First-principles data

Within HSE06, Bi3SbS6 (P21/m) is found to have a theoretical energy gap of 1.51 eV.
Within G0W0 with spin-orbit coupling, BeSrPF (P4/nmm) is found to have a theoretical energy gap of 2.57 eV.
Within HSE06, NaV3O7 (C2) is found to have a theoretical energy gap of 2.04 eV.
Au6MgSc5 (Immm) was studied in r²SCAN+rVV10, where its theoretical energy gap equals 0.00 eV.